Simulation summary

crystal	theory	remark	work function of the separated electrode [eV]	unrelaxed work of separation [J/m^2]
film of Mo3Ta on a-Al2O3	r²SCAN	a learned potential made the glass	3.96	2.40
film of Hf3Ti on a-Al2O3	r²SCAN	a learned potential made the glass	3.49	4.33
film of BaMo on a-Al2O3	r²SCAN	a learned potential made the glass	2.27	2.05
film of TaTc on a-HfO2	r²SCAN	a learned potential made the glass	4.05	3.02
IrPt on amorphous ZrO2	r²SCAN	a learned potential made the glass	5.28	1.66
film of OsPt on a-ZrO2	r²SCAN	a learned potential made the glass	5.11	1.89
WN on amorphous ZrO2	r²SCAN	a learned potential made the glass	4.26	2.48
film of Ni3Fe on a-HfSiO4	r²SCAN	a learned potential made the glass	4.38	1.11
film of Ni3Fe on a-ZrO2	r²SCAN	a learned potential made the glass	4.34	1.97
film of HfTi on a-ZrO2	r²SCAN	a learned potential made the glass	3.58	4.62
film of ScTi on a-ZrO2	r²SCAN	a learned potential made the glass	3.26	4.75
film of Ir3Cr on a-HfO2	r²SCAN	a learned potential made the glass	4.82	2.36
film of Au on a-Al2O3	r²SCAN	a learned potential made the glass	5.14	0.398
film of Re3Ba on a-HfO2	r²SCAN	a learned potential made the glass	2.38	1.80
film of MoPb on a-Al2O3	r²SCAN	a learned potential made the glass	4.03	0.273
film of AgZr on a-ZrO2	r²SCAN	a learned potential made the glass	3.54	2.26
film of Al3Sb on a-Al2O3	r²SCAN	a learned potential made the glass	4.29	1.54
film of Cr3Ag on a-ZrO2	r²SCAN	a learned potential made the glass	3.92	1.26
film of Co3Fe on a-ZrO2	r²SCAN	a learned potential made the glass	4.29	2.02
film of Au3Co on a-HfO2	r²SCAN	a learned potential made the glass	5.07	0.692
NbTa on amorphous ZrO2	r²SCAN	a learned potential made the glass	3.94	3.49
film of Sc3Mg on a-Al2O3	r²SCAN	a learned potential made the glass	3.18	3.35
film of PtSr on a-Al2O3	r²SCAN	a learned potential made the glass	2.50	1.95
Hf3Si on amorphous ZrO2	r²SCAN	a learned potential made the glass	3.61	3.85